First-principles data

- WCrPt₆ (space group P4/mmm): r2SCAN ρλ along the worst axis 27.0 ×10⁻¹⁶ Ω m², degree of transport spin polarisation 41 %